CaMnF6 (space group P312) by OFR2 (remark: doubtful) -> harmonic mean of the directional hole effective masses 5.375 m_0
Cd4Se3Te (space group Cm), (100) in-plane biaxial strain of +2.4%, no out-of-plane cell relaxation by vdW-DF-cx -> harmonic mean of the directional hole effective masses 0.170 m_0, energy relative to the unstrained structure 11.33 meV per atom, half-trace of the in-plane stress tensor (compression negative) 2.405 GPa
CHF3 (space group P63), pressurized to 8 GPa by HSE06+D3 (remark: doubtful) -> harmonic mean of the directional hole effective masses 6.250 m_0
C9H4Cl3IO (space group P-1), pressurized to 1.5 GPa by rVV10 -> harmonic mean of the directional hole effective masses 2.351 m_0
Cs4TaNb3N8 (space group P-4) by LAK -> harmonic mean of the directional hole effective masses 0.656 m_0, median photon energy of the optical transitions 5.280 eV
M'-type LuTaO4, -2% isotropic strain within the (100) plane by BEEF-vdW -> harmonic mean of the directional hole effective masses 1.869 m_0
beta-Si3N4 (space group P63/m), -0.8% uniaxial strain along [0001] by DFT (LDA) -> harmonic mean of the directional hole effective masses 0.989 m_0
anticotunnite Li2O, pressurized to 12 GPa by DFT-PBEsol -> harmonic mean of the directional hole effective masses 1.466 m_0
Bi4S3Te3 (space group Cm), +3% biaxial strain in the (0001) plane, other dimensions held by rev-vdW-DF2 (remark: doubtful: it relaxed to a cell whose proportions differ from the given one's by over 8%) -> harmonic mean of the directional hole effective masses 0.382 m_0, energy relative to the unstrained structure 15.94 meV per atom, half-trace of the in-plane stress tensor (compression negative) 2.681 GPa
NaAgCrO4 (space group I-4) by DFT-r2SCAN (remark: doubtful) -> harmonic mean of the directional hole effective masses 7.409 m_0
Ge6H12N3OP (space group R3m) by r2SCAN+D3(BJ) -> harmonic mean of the directional hole effective masses 4.085 m_0
K4Au2PBi (space group Amm2), +2% [100] uniaxial strain by DFT-HSE06 (remark: doubtful) -> harmonic mean of the directional hole effective masses 1.073 m_0
SiCl2F3I (space group Cmce) by DFT (LDA) -> harmonic mean of the directional hole effective masses 1.381 m_0
CdZnTe2 (space group Pna21) by DFT-PBEsol -> harmonic mean of the directional hole effective masses 0.199 m_0
KLi3S2 (space group R-3m) by vdW-DF-C09 -> harmonic mean of the directional hole effective masses 1.149 m_0, VRH shear modulus G 16.45 GPa, modulus of elasticity (Hill average) 42.42 GPa, C11 64.05 GPa, C12 33.92 GPa
CSe2 (space group Pbcn) by rev-vdW-DF2 (remark: doubtful) -> harmonic mean of the directional hole effective masses 0.721 m_0
La2AgAuO4 (space group P-1), -1% [010] uniaxial strain by SCAN (remark: doubtful) -> harmonic mean of the directional hole effective masses 0.852 m_0
C2H8BrN (space group C2/m), in the C2H8IN lattice by r2SCAN+D4 (remark: doubtful) -> harmonic mean of the directional hole effective masses 2.732 m_0
MgZnO2 (space group I-42d) by DFT-PBEsol -> harmonic mean of the directional hole effective masses 0.974 m_0
K2PbF2I4 (space group I4/mmm) by DFT (LDA) -> harmonic mean of the directional hole effective masses 0.807 m_0
C19Cr2Fe3O19Sb2 (space group P-1), -1% uniaxial strain along [010] by DFT (LDA) (remark: doubtful) -> harmonic mean of the directional hole effective masses 4.000 m_0
B2Sc3N4P (space group I-4m2) by rMS-RPBEl -> harmonic mean of the directional hole effective masses 0.682 m_0
SrGeS2 (space group P4/mmm) by LDA (VWN) -> harmonic mean of the directional hole effective masses 0.123 m_0
PbHg2STe2 (space group Imm2) by DFT-PBEsol -> harmonic mean of the directional hole effective masses 0.661 m_0
CsKCa2Sb2 (space group P4mm) by DFT (LDA) (remark: doubtful) -> harmonic mean of the directional hole effective masses 0.936 m_0
Hf2Ni2AlAs (space group I-42d), +1% [001] uniaxial strain by DFT-PBEsol -> harmonic mean of the directional hole effective masses 0.528 m_0, energy relative to the unstrained structure 1.019 meV per atom, uniaxial stress (+ tensile, − compressive) 1.973 GPa
AgCdSbS4 (space group C2), C2 order by EV93 -> harmonic mean of the directional hole effective masses 2.069 m_0
cubic KTaO3, -1% isotropic strain within the (110) plane by DFT-HSE06 (remark: doubtful) -> harmonic mean of the directional hole effective masses 1.412 m_0
C7H3IN4 (space group P21) by BEEF-vdW -> harmonic mean of the directional hole effective masses 2.161 m_0
HfSi4C5 (space group R3m) by GFN1-xTB (tight binding) (remark: doubtful) -> harmonic mean of the directional hole effective masses 1.945 m_0
Cs2NiCl5 (space group P4/mmm) by HISS -> harmonic mean of the directional hole effective masses 1.473 m_0, max. Γ phonon freq. (computed cell) 369.3 cm^-1, largest local spin magnetic moment μ_spin 1.087 μ_B
Pb4SnSe2Te3 (space group R-3m), (0001) in-plane biaxial strain of +2.25%, no out-of-plane cell relaxation by DFT-PBEsol (remark: doubtful: the gap is so narrow that the bands may be inverted) -> harmonic mean of the directional hole effective masses 0.101 m_0